Calculated properties

Calculations on the point defect Mg_La in LaSb3O9 [Cmcm] (in the growth limit that most favours this defect) with r²SCAN with HSE06 band edges (remark: further charges may be stable) yield a formation energy with Fermi level at valence band top (charge +1) of 3.80 eV, a formation energy with Fermi level at valence band top (charge 0) of 3.62 eV and a formation energy with Fermi level at valence band top (charge -1) of 4.59 eV.

Calculations on the point defect Li_Mg in TiAl2MgO6 [R3] with r²SCAN with HSE06 band edges (remark: further charges may be stable) yield an emission width at 300 K (electron capture at charge 0) of 0.75 eV.

Calculations on a (011)-oriented GaIn2Pt2PdZr3 surface [Amm2] (ZrIn-terminated, with Pd beneath) with r²SCAN yield a work function of 4.31 eV.

With HSE, we obtain for the point defect N_O in SmI3O9 [P2_1/c] (on the 4e position, fractional coordinates 0.36, 0.66, 0.05) (remark: 4f levels left out) a transition level above valence band (+3/+2) of 0.22 eV, a transition level below conduction band (+3/+2) of 4.77 eV, a transition level above valence band (0/-1) of 2.93 eV and a transition level below conduction band (0/-1) of 2.06 eV.